DFT results

Al6P5Sb(1 0 0) in C2 (thickness t = 11.8 Å) was studied in PBEsol, where its surface energy γ equals 1.0 J/m^2. Sn6Rh4Ba(0 0 1) in I-42m (thickness t = 4.8 Å) was studied in optB88-vdW, where its calculated energy gap equals 0.0 eV. Within PET-OMat-S (machine-learned potential), Cu3Pt6W2Mo in Cmmm is found to have an isotropic shear modulus μ (Hill approximation) of 91.62 GPa, a Young's modulus (Voigt–Reuss–Hill average) of 240.0 GPa, a maximum phonon frequency at Γ (simulation cell) of 210.8 cm-1, a ΔH_mix relative to WPt2Cu (P4/mmm) and MoPt2Cu (P4/mmm) of -2.058 meV atom⁻¹, a Poisson's ratio (Voigt–Reuss–Hill average) of 0.310 and a longitudinal wave velocity of the polycrystalline aggregate of 4.396 km s⁻¹. PtCo2W(1 0 0) in I-4m2 (thickness t = 7.3 Å) was studied in HSE06, where its near-Fermi-level density of states (DOS, window half-width ≈ 0.2 eV) equals 0.358 states/eV per atom, its electron spin polarization in an energy window around EF equals 43.92 % and its largest local spin magnetic moment μ_spin equals 2.108 μ_B.